[PET-OMat-S (machine-learned potential)] Si5C (1 0 0) (Imm2, #44), film 5.3 angstroms in thickness: surface energy = 1.37 J/m²
[PBE+D3(BJ)] Bi3SbTe6 (Cm, #8), neutral tellurium-site vacancy (V_Te) (site 4 of 6), 30-atom cell, μi = μi(pure element): defect formation energy = 1.61 eV
[PET-MAD-S 1.6 (machine-learned potential)] GeSi13 (Cm), neutral Ge-on-Si antisite (site 1 of 13), 42-atom cell, Si-rich: defect formation energy = -0.01 eV
[DFT-LDA] Co2P (I4/mmm, #139), neutral cobalt-site vacancy (V_Co), 24-atom simulation cell, +1.5% equibiaxial strain parallel to (001): density of states within about 0.4 eV of the Fermi level = 0.623 states/eV per atom
[hybrid DFT (HSE06)] orthorhombic CaBr2 (0 0 1), film 10.8 angstroms in thickness: electron affinity = 1.77 eV
[DFT (PBEsol)] SiGe2N4 (0 1 0) (P21/m, #11), film 4.5 angstroms in thickness: surface energy = 2.47 J/m²
[rev-vdW-DF2] SnGeSSe (Pmc21, #26), 2D sheet, 2 monolayers (remark: doubtful): ionization potential = 5.04 eV
[DFT (r2SCAN)] HfZr3Nb2N6 (P-6m2, #187), neutral nitrogen-site vacancy (V_N) (site 1 of 3), 48-atom cell, μi = μi(pure element): defect formation energy = 3.64 eV
[DFT (PBE)] alpha-cristobalite SiO2 (0 0 1), film 10.7 angstroms in thickness: ionization potential = 8.14 eV [measured: SiO2 (amorphous): ionisation energy = 9.4 eV]
[DFT (PBE)] L12 PdNi3 (Pm-3m), Au substituting for Ni, 8.33% Au: lattice constant a = 3.691 Å, mean distance from the doped site to its 12 nearest neighbours = 2.668 Å, change in volume per atom = 3.864 %
[MACE-MPA-0 (machine-learned potential)] YTaSi2 (0 1 0) (Pmc21, #26), film 10.6 angstroms in thickness: surface energy = 1.59 J/m²
[PET-MAD-S 1.6+D3(BJ) (machine-learned potential)] In2Ga2Se3Te (Pm, #6): volume = 28.3 Å³ per atom